DFT results

- ordered CdS$_{0.5}$Se$_{0.5}$, two-dimensional (2D) nanosheet: PET-MAD-S 1.6 (machine-learned potential) mean 2D Young's modulus 65.82 N/m
- WSSe, two-dimensional (2D) nanosheet: r2SCAN mean 2D Young's modulus 135.8 N/m
- ZrSnS$_{4}$, two-dimensional (2D) nanosheet: LDA mean 2D Young's modulus 59.64 N/m
- CdF2, sheet: PET-MAD-S 1.6 (machine-learned potential) mean 2D Young's modulus 38.13 N/m
- indium monoselenide, two-dimensional (2D) nanosheet: PBE mean 2D Young's modulus 47.07 N/m
- SnTe, sheet: PET-MAD-S 1.6 (machine-learned potential) mean 2D Young's modulus 21.46 N/m
- Bi2SSeTe, 2D form: PBEsol mean 2D Young's modulus 55.83 N/m
- SnTeSe, two-dimensional (2D) nanosheet: PET-OMat-S (machine-learned potential) mean 2D Young's modulus 36.60 N/m